HSE06//r2SCAN+rVV10 gives the reaction O(g) → O(surface) on clean GaAs(110) surface after uptake of 26.6 O atoms/nm² (1.35 nm² surface cell) (remark: r2SCAN+rVV10 missed its lab check on metals; a rebuilt layer, which a real surface needn't reach) a mean reaction energy between zero coverage and this coverage of -4.95 eV.
LAK on r2SCAN geometries gives an H on metal at an O vacancy holding two H (charge 0) in a-Ga-Zn-O (cation ratio Ga:Zn = 2:1) (remark: such values missed their lab check, which had only other elements; a learned potential made the glass) a ²H NQCC magnitude abs(C_Q), averaged over the 7 sites where it is bonded to 1 Ga and 1 Zn of 0.074 MHz.
DD-RSH-CAM gives interstitial Ta in monoclinic ZrO2 (P21/c) (remark: a lower state may be missing; a further charge may be stable; this method missed its lab check) a lowest charge state that is stable of -1 e.
PBEsol on r2SCAN geometries predicts that the recoil ejection of TiF from the surface of bare TiN(100) modified by 3:1 F-for-N replacement (5.6/nm²) (collective outward surface-normal kick of TiF, 1 Ti-N and 3 Ti-F substrate bonds, Ti 0.74 Å below the highest atom, 0.71 nm² cell, 0 K) (remark: not checked against measurements) has an energy required to fully detach neutral TiF without re-optimisation of either fragment of 9.14 eV.
HSE06 on r2SCAN geometries gives an O atom (neighbours Ga at 1.82 Å (which has 4 O), Ga at 1.84 Å (4 O), Zn at 1.96 Å (3 O); 2.49 Å from the defect) at an O vacancy with one H 2.9 Å away (charge 0; as H on metal; the missing O was bonded to 1 Ga and 3 Zn; the metals nearest to the vacant site are Zn at 1.7 Å, Zn at 1.9 Å, Ga at 3.4 Å, Zn at 3.4 Å and Ga at 3.6 Å) in a-Ga-Zn-O (cation ratio Ga:Zn = 1:2) (remark: a learned potential made the glass; this form is never the stable one in HSE06) a Ns↑ − Ns↓ in the atom's PAW sphere of 0.005 electrons and a p-projected spin density integrated over the atomic PAW sphere of 0.023 electrons.
r²SCAN gives an extra H atom in amorphous W2C (in one cell, at the highest saddle of the easiest endless path, with nearby atoms W 1.76, W 1.77, W 1.81 Å away, without zero-point energy) (remark: not checked against measurements; for H in metallic glasses such barriers are mostly above the measured ones; a learned potential made the glass) a permeability activation energy EΦ per atom referenced to H2(g) of 0.90 eV and a diffusion barrier of 1.13 eV.
DD-PBE0 on HSE06 geometries predicts that Mg on Ga's site next to interstitial H in zinc-blende GaP (F-43m) (charge -1, spin 1/2, about Cs symmetry, nucleus: Ga with 4 P at 2.32 to 2.37 Å, 7.76 Å from the atom with the most spin) (remark: this charge is never the stable one) has a ∫(ρ↑ − ρ↓) dV over the atom's Voronoi cell of 0.018 electrons.
PBEsol on r2SCAN+rVV10 geometries gives a substrate-free Hf0.5Zr0.5O2 film 6 cation layers thick, cut parallel to the (001) plane of the tetragonal P42/nmc crystal (indexed with a = 3.6 Å, b = 3.6 Å, c = 5.2 Å, Hf and Zr on alternating planes, each surface with 1 NH in place of O per 26 Å²) (remark: not checked against measurements; the bare film is only metastable; it may have no barrier to the lower form; only metastable) a reaction energy relative to the bare film per O replaced by NH, with NH3 consumed and H2O released (negative if favorable) of 0.978 eV.
binary-encounter-Bethe (BEB) theory on G0W0 levels//ωB97X-D3(BJ) gives gaseous W(NH3) (name: amminetungsten) (remark: not checked against measurements) a total ionisation cross section σ_ion for 8 eV electrons of 2.10 Å², a total ionisation cross section σ_ion for 10 eV electrons of 4.29 Å², a total ionisation cross section σ_ion for 12 eV electrons of 6.02 Å², a total ionisation cross section σ_ion for 15 eV electrons of 7.91 Å², a total ionisation cross section σ_ion for 20 eV electrons of 10.1 Å² and a total ionisation cross section σ_ion for 30 eV electrons of 12.3 Å².
r2SCAN+rVV10 predicts that the reaction Si-O + NH3 → Si-NH2 + H-O of one molecule with one Si-O bond in non-crystalline HfSiO4 (single Si–O bond (1.59 Å) selected for a low-lying transition state, with the Si under attack coordinated by 4 O and the leaving O coordinated by 1 Si + 1 Hf, angle to the bond 117°, reactant complex (molecule adjacent, unreacted)) (remark: a learned potential made the glass; other bonds change too) has a leaving-group distance d(Si–O_lg) at the attacked Si of 1.61 Å, a distance between the attacked Si and the N of the molecule of 3.11 Å, a separation of the migrating hydrogen from the molecule-derived nitrogen of 1.03 Å and a distance d(O–H) between the leaving and transferred atoms of 1.85 Å.
HISS predicts that an O vacancy near the interface of HfO2 on GaN(0001) (1.5 Å into the amorphous HfO2 from interface 2, the N face, (000-1), of GaN against HfO2, at a site bonded to 3 Hf) (remark: one site in one model; one charge is only metastable; the glass itself may hold the carrier; the same calculation in HSE06 missed its lab check) has a (-1/-2) charge transition level above the VBM of GaN of 4.56 eV.
PBEsol on r2SCAN geometries predicts that Ru diffusion via vacancies in ruthenium monoaluminide (Pm-3m) (self-diffusion, element-rich limits from the pure elements or the onset of spontaneous vacancy formation, other compounds neglected) (remark: the same calculation in r2SCAN missed its lab check; diffusion in real samples may be far faster) has a diffusion activation energy at the equilibrium vacancy concentration under Ru-rich conditions of 4.07 eV and a diffusion activation energy at the equilibrium vacancy concentration under Al-rich conditions of 2.82 eV.
RPBE on r2SCAN geometries predicts that Sc diffusion via vacancies in Al3Ni2 (P-3m1) (Sc on an Ni site next to an Ni vacancy, the lowest-energy complex having Sc shifted to Al's site, μ limits set by elemental references or spontaneous vacancies, other phases excluded) (remark: the same calculation in r2SCAN missed its lab check; may not be converged with the cell's size; an upper bound; diffusion in real samples may be far faster) has a diffusion activation energy at the equilibrium vacancy concentration under Ni-rich conditions of 2.74 eV and a diffusion activation energy at the equilibrium vacancy concentration under Al-rich conditions of 1.25 eV.
rev-vdW-DF2 gives Si2Cl6(ads) on CoSi(100) (Co/Si-terminated, precovered with Cp at 1.9 × 10¹⁴ cm⁻²) (surface cell area 1.56 nm²) (remark: this method missed its lab check on clean surfaces) an energy of adsorption (negative = exothermic) of -1.92 eV.
HSE gives the O vacancy neighboring substitutional Y on the Al site in alpha-aluminum(III) oxide (R-3c) (μ_tot(q = +1) = 1 μB, μ_tot(q = 0) = 0 μB) a configuration-coordinate difference ΔQ between the q = +1 and q = 0 equilibrium geometries of 1.61 amu^½ Å and a maximum atomic displacement between charge states +1 and 0 of 0.18 Å.
r²SCAN gives Si on Ga's site with added H near the interface of Al2O3 on GaN(0001) (Al2O3/GaN interface 1, gallium-polar (0001) orientation of the GaN, 6.1 Å into the GaN) (remark: one site in one model; the passivant doesn't stay bonded at the defect; not checked against measurements) a passivation reaction energy Er (products minus reactants) using H2 molecules as the reference, with the Fermi level halfway between the GaN band edges of 1.31 eV.